Q: What does PBEsol give for Sb2B3P4As [R3m, No. 160] (remark: without LO-TO splitting)?
A: The highest Γ-point phonon frequency is 734 cm⁻¹.

Q: What does HSE12 give for Y6InBiCO [F-43m, No. 216]?
A: The aggregate compressional wave velocity VP is 4.886 km/s, the transverse sound velocity vt of the polycrystalline aggregate is 2.861 km/s and the θD^el is 334.2 K.

Q: What does PBEsol+DMFT give for CsPdO6Br [P312, No. 149]?
A: The maximum PM-phase persistent d-shell moment is 0.024 μB and the highest instantaneous on-site magnetic moment of the d electrons is 1.119 μB.

Q: What does PET-OMAD-S (machine-learned potential) give for MgYAu2 [Fm-3m, No. 225]?
A: The Voigt–Reuss–Hill shear modulus is 23.18 GPa, the E_Hill is 64.12 GPa, the elastic stiffness coefficient c11 is 121.2 GPa, the elastic stiffness coefficient c12 is 76.31 GPa, the elastic stiffness coefficient c44 is 23.68 GPa and the Poisson's ratio νH in the Hill approximation is 0.383.

Task: estimate the r2SCAN+SOC result for Ti2Ta3VC4 [C2, No. 5].
Answer: density of states within about 0.4 eV of the Fermi energy 0.433 states/eV per atom and energy of mixing ΔE_mix (reference states: TiTa2C2 and TiV2C2, both in space group Immm) 16.87 meV/atom

Q: What does vdW-DF-C09 give for 1T-NbSe2 [P-3m1] (+3.6% shear strain between [11-20] and [0001])?
A: The density of states within about 0.2 eV of the Fermi energy is 0.579 states/eV per atom, the Fermi-surface average of vF is 4.817 10⁵ m/s, the elastic strain energy is 1.949 meV/atom and the tangential stress is 0.856 GPa.

Q: What does MACE-MPA-0 (machine-learned potential) give for TaNb2W2Mo [Cmmm, No. 65]?
A: The cell volume per atom is 16.9 Å³ per atom.

Q: What does MACE-MPA-0 (machine-learned potential) give for Y2Ti3MnAl4C2 [Fmmm, No. 69] (remark: not the ground state; without LO-TO splitting)?
A: The highest Γ-point phonon frequency is 639 cm⁻¹.

Q: What does HSE06 give for Li2PdIn [F-43m, No. 216]?
A: The calculated bandgap energy is 0.00 eV.

Task: estimate the r2SCAN result for K2TeBr4I2 [I4/m, No. 87] (on the lattice of Rb2TeBr4I2) (remark: without LO-TO splitting).
Answer: highest Γ-point phonon frequency 174 cm⁻¹

Q: What does PBEsol+D3(BJ) give for Zn3SSe2 [I-4m2, No. 119]?
A: The E_f is -0.69 eV/atom.

Q: What does PET-OMAD-S (machine-learned potential) give for ZrHf2B6 [P6/mmm]?
A: The E_f is -1.06 eV/atom.

Q: What does PET-OMAD-S (machine-learned potential) give for Y2CuIn [Fm-3m]?
A: The E_f is -0.35 eV/atom.

Task: estimate the HSE06 result for Mo3CP2 [R32, No. 155] (remark: doubtful: it includes the strain energy of another functional's geometry).
Answer: energy of mixing ΔE_mix (reference states: MoP and MoC, both in space group P-6m2) 201.3 meV/atom

Q: What does HISS+SOC give for CdZn4Se2Te3 [R3m, No. 160]?
A: The electron effective mass m* is 0.14 m_0.

Task: estimate the PBEsol result for Ge3SeTe2 [P3m1, No. 156].
Answer: lowest zone-centre optic mode frequency (negative when imaginary) 62.13 cm⁻¹

Q: What does r2SCAN give for Mg5SeS2Te2 [Imm2]?
A: The average bond length from S to its 4 closest atoms is 2.488 Å.

Task: estimate the MACE-MPA-0 (machine-learned potential) result for MgCdO2 [R3m].
Answer: compression modulus 96 GPa

Task: estimate the r2SCAN-L result for CaTiB4 [P6/mmm].
Answer: calculated bandgap energy 0.00 eV

Task: estimate the r2SCAN result for Hf2NbN3 [Immm, No. 71].
Answer: a-axis lattice constant 3.169 Å, b lattice parameter 4.472 Å, lattice parameter c 9.607 Å, theoretical density 12.00 g/cc and mean NN distance 2.225 Å

Experimentally, Cu2ZnSiTe4 (I-42m) has a band gap of 1.47 eV (stannite, 300 K, direct).
Task: estimate the r2SCAN result for stannite-type Cu2ZnSiTe4.
Answer: calculated bandgap energy 0.50 eV

Task: estimate the PBEsol result for Bi2SO6 [Ccce, No. 68].
Answer: θD^el 337.5 K

Q: What does HISS give for WZrSi2 [Imm2]?
A: The density of states within about 0.2 eV of the Fermi energy is 0.310 states/eV per atom and the Fermi-surface average of vF is 6.268 10⁵ m/s.

Task: estimate the HSE06 result for EuMn2Bi2 [P-3m1, No. 164] (remark: not the ground state).
Answer: transverse sound velocity vt of the polycrystalline aggregate 1.764 km/s and θD^el 185.7 K